According to r²SCAN with half a core hole, the O atom (of those within 4 Å) whose 1s level changes most at an O vacancy (charge 0) in a-InGaO (In:Ga = 3:1) (remark: such values missed their lab check; a learned potential made the glass; some sites may ionize in a larger cell; some sites aren't minima in HSE06; some sites include a lasting rearrangement of the glass) has an O K-edge XAS centroid (528–548 eV, 1 eV broadening, calibrated to the measured ZnO peak, averaged over 14 sites) of 538.47 eV, a centroid energy E_c of the O K-edge X-ray absorption spectrum (integration window 528–548 eV, 1 eV broadening, measured ZnO peak as energy calibrant, smallest value for 14 sites) of 537.65 eV, a max E_centroid across 14 sites for O K-edge XAS (528–548 eV, 1 eV broadening, calibrated on the measured ZnO peak) of 539.35 eV, a 1-sigma spread of the intensity-weighted mean energy of the O K-edge absorption over 14 sites of 0.54 eV, a center of gravity of the O K-edge absorption between 528 and 548 eV, averaged over the 5 sites with 2 In and 1 Ga nearest neighbors (1 eV broadening, calibrated against the experimental ZnO peak) of 538.70 eV and a centre of gravity of the oxygen K-edge absorption spectrum over 528–548 eV, with 1 eV broadening and calibration to the measured peak of ZnO, averaged across the 4 sites with 3 In as bonded neighbours of 538.15 eV.